Simulation summary

We ran rev-vdW-DF2//r2SCAN+rVV10 on Ta(NMe2)5 adsorbed on bare amorphous InGaZnO4 (coverage 0.86 per nm², reacted: split into TaC8H24N4 (on Ga and O) and C2H6N (on Ga), 1 Ta-N bond opened) (remark: not checked against measurements; one small patch, and a learned potential made the glass; other products may be lower) and found that its adsorption energy with surface reaction, referenced to the gas-phase molecule (exothermic negative) is -3.07 eV. We ran PBEsol on rescaled r2SCAN geometries on a free-standing 0.22 nm thick (0001) film of niobium disilicide (NbSi2) (P6_222) (conduction along [10-10] at 300 K, thickness of 1 atomic plane) (remark: not checked against measurements; another spin state competes) and found that its ballistic conductance per unit width at E − E_F = -0.2 eV is 5.02 G₀/nm, its ballistic conductance per unit width at E − E_F = -0.1 eV is 5.77 G₀/nm, its ballistic conductance per unit width at E − E_F = +0.1 eV is 4.90 G₀/nm and its ballistic conductance per unit width at E − E_F = +0.2 eV is 4.32 G₀/nm. We ran RPBE//rev-vdW-DF2 on the reaction CHCHCHCHCH* → CHCHCCHCH* + H* on Ni-terminated δ-Ni2Si(100) (axes b < a < c) and found that its barrier height from the adsorbed reactant to the transition state is 0.83 eV. We ran LAK + Landauer transport on the Σ9 (110)/(-7-78)[1-10] asymmetric tilt grain boundary in bcc W (remark: the same calculation in r2SCAN missed its lab check) and found that its area-normalized resistance is 2.09 fΩ m², its electron reflection coefficient R (mean), (110) side incidence is 58.8 %, its electron reflection coefficient R (mean), (-7-78) side incidence is 61.1 % and its ballistic Landauer conductance per unit area is 0.2873 ×10¹⁵ S/m². When the reaction O-H* + HfCp(NMe2)3 → O-Hf(C5H5)(NMe2)2* + HNMe2 (HfCp(NMe2)3 = (cyclopentadienyl)tris(dimethylamido)hafnium) at a full inhibitor layer of pivalic acid (bound by tBuCOOH + OH* → C5H9O2* + H2O; 2.8 per nm²), less one molecule per cell, on amorphous SiO2 with 4.1 OH per nm² (1.45 nm² cell) is calculated with ωB97M-V//r2SCAN+rVV10 (remark: not checked against measurements; one patch of a glass that a learned potential made; the slab has a lower form), the energy of the adsorbed products relative to the separated reactants is -0.71 eV. When an O vacancy in amorphous In-Ga-Zn oxide (In:Ga:Zn = 1:1:4) (mean over samples) is calculated with HISS + transition-state theory with r2SCAN prefactors (remark: a learned potential made the glass; not checked against measurements), the base-10 logarithm of the defect diffusivity in cm²/s at 100 °C in the +2 charge state is -25.0, the base-10 logarithm of the defect diffusivity in cm²/s at 200 °C in the +2 charge state is -19.9, the base-10 logarithm of the defect diffusivity in cm²/s at 300 °C in the +2 charge state is -16.6 and the base-10 logarithm of the defect diffusivity in cm²/s at 400 °C in the +2 charge state is -14.3. We ran DFT-HSE06 on interstitial H in amorphous In-Ga-Zn oxide (In:Ga:Zn = 3:1:1) (mean over 7 sites with 1 In + 1 Zn around the site) (remark: a learned potential made the glass; not checked against measurements; in r2SCAN it would probably ionise first at some sites) and found that its easiest single-hop barrier for hydrogen migration among the metal cations, charge state -1 is 0.67 eV. We ran DD-PBE0 on r2SCAN+rVV10 geometries on rutile TiO2 ((100) film at +3% biaxial strain, space group Pnn2) (remark: not checked against measurements) and found that its calculated energy gap is 3.14 eV. We ran BEEF-vdW on rescaled rev-vdW-DF2 geometries on subsurface B interstitial at the Al-terminated RuAl(100) surface (1.4 B nm⁻², minimum-energy site for 2.15 Å ≤ depth ≤ 4.3 Å) (remark: the same calculation in rev-vdW-DF2 missed its lab check on pure metals) and found that its absorption energy of B relative to BH3(g) − 3/2 H2(g) (negative = exothermic) is 0.08 eV and its energy with respect to surface-adsorbed B is -0.66 eV. When the band of the antisymmetric deformation of CH3 bonded to N (the lower in wavenumber of 2 such; 2 modes per cell) at the reacting site after the step SiMe3(NMe2) → SiMe3* + NMe2* on adsorbate-free monoclinic HfO2(-111) (slab model with a cell area of 1.3 nm²) is calculated with rev-vdW-DF2 (remark: not checked against measurements; the product may have lower forms), the IR intensity per cell from the dynamic dipole normal to the surface is 5.6 km/mol. We ran ωB97X-D3(BJ) on gaseous SiCl2I2⁻ (doublet, anion of: dichlorodiiodosilane) and found that its zero-point vibrational energy (ZPVE) is 0.123 eV, its lowest harmonic wavenumber ν̃_min is 56 cm^-1 and its largest harmonic wavenumber is 501 cm^-1. We ran r2SCAN-D4//ωB97X-D3(BJ) on F⁻ formation from gaseous GeF2(OH)2 by electron-induced ion-pair dissociation, leaving GeF(OH)2⁺ (remark: not checked against measurements) and found that its thermodynamic threshold energy at 0 K is 10.51 eV.